r2SCAN predicts that Mg6RhAg5 [Immm] (remark: metallic, and in good metals electrons carry most of the heat) has a bulk over shear modulus of 2.53, a longitudinal sound speed of 4.33 km/s, a transverse sound speed of 2.20 km/s, a mean sound speed of 2.47 km/s, a Debye temperature of 284 K and a minimum lattice thermal conductivity of 0.72 W/(m K).

r²SCAN+rVV10 gives Ca3ScTe4 [Cmmm] a mean Bader charge (Ca) of 1.44 e, a mean Bader charge (Sc) of 1.60 e and a mean Bader charge (Te) of -1.48 e.

HSE06 predicts that Hg2IrF6 [P42/mnm] has a sizes of the largest moments within atomic spheres (Ir) of 0.53 μB.

r2SCAN predicts that ScMg4Ga5 [P4/mmm] has an absorption of a small sphere in water (400 to 700 nm) of 12 μm²/μm³ and an absorption of a small sphere in water (700 to 1350 nm) of 1.7 μm²/μm³.

HSE06 gives Cd3AsCl3 [Pnma] a theoretical band gap of 2.5 eV.

r²SCAN+rVV10 predicts that P4O3S6 [P21/m] has a theoretical band gap of 3.3 eV.

r²SCAN+rVV10 gives CsGdS4 [P4/nbm] a net magnetic moment of 0.0 μB per atom.

r2SCAN predicts that Ti6SnN [R-3m] has an interband ε2 (0.5 eV) of 37, an interband ε2 (0.75 eV) of 36, an interband ε2 (1 eV) of 29, an interband ε2 (1.25 eV) of 30, an interband ε2 (1.5 eV) of 27 and an interband ε2 (2 eV) of 32.

r2SCAN gives ZrPS [Immm] an elastic constant (C11) of 187 GPa, an elastic constant (C12) of 51.4 GPa, an elastic constant (C13) of 68.5 GPa, an elastic constant (C22) of 328 GPa, an elastic constant (C23) of 71.6 GPa and an elastic constant (C33) of 210 GPa.

r²SCAN+U predicts that Rb3BaMn2F9 [P-3m1] has a volume of 18 Å³ per atom.

r²SCAN+rVV10 gives LiICl6 [C2/m] a nearest neighbours (I–Cl) of 2.47 Å and a nearest neighbours (Li–Cl) of 2.49 Å.

r2SCAN predicts that Mg2Ir5GeB2 [P4/mbm] has a permittivity at 633 nm (ε1) of 8.8 and a permittivity at 633 nm (ε2) of 15.